Computed values

hydroxylated β-Ga2O3(010), with 5.8 terminal OH and 5.8 bridging OH per nm², F atom (in F5W; bonded to W) of the adsorbed product of the step O-H* + WF6 → O-WF5* + HF, coverage 0.73 per nm² by r2SCAN ΔSCF on r2SCAN+rVV10 geometries (remark: not checked against measurements; the product may have lower forms) -> initial-state contribution to the fluorine 1s chemical shift from fluorine bonded to tungsten in WF6 vapour -2.25 eV
Si0.5Ge0.5(100) surface with OH bound to the Si atom and H to the Ge atom of each dimer, on alternating sides of the row, F atom (in F4S, which has no bond to the surface; bonded to S; one of 2 alike) of reacted SF6 (split into F4S (with no bond to the surface) and 2 × F (on Si)), coverage 0.82 per nm² by r2SCAN ΔSCF on r2SCAN+rVV10 geometries (remark: not checked against measurements; one random arrangement of the alloy; other products may be lower) -> initial-state contribution to the fluorine 1s chemical shift from fluorine bonded to sulfur in SF6 vapour 0.11 eV
bare, unpassivated (111) Cu2O, F atom (in C5HF6O2; bonded to C; one of 6 alike) of reacted hexafluoroacetylacetone (enol) (split into C5HF6O2 (on Cu) and H (on O)), coverage 0.81 per nm² by r2SCAN ΔSCF on r2SCAN+rVV10 geometries (remark: not checked against measurements; another termination may be more stable; the surface is metastable, as it has a lower form; includes a rearrangement of the slab; other products may be lower) -> initial-state part of the F 1s shift (relative to F bonded to C in gaseous Hhfac, a mean over 6 such atoms) 0.00 eV
amorphous HfO2 with 6.7 OH groups/nm², F atom (in ClF, which has no bond to the surface; bonded to Cl; accepting an H bond from O) of reacted ClF3 (split into ClF (with no bond to the surface) and 2 × F (on Hf)), coverage 0.84 per nm² by r2SCAN ΔSCF on r2SCAN+rVV10 geometries (remark: not checked against measurements; one small patch, and a learned potential made the glass; other products may be lower) -> initial-state F 1s core-level shift vs. F bonded to Cl in gas-phase ClF3, averaged over 3 such atoms -1.82 eV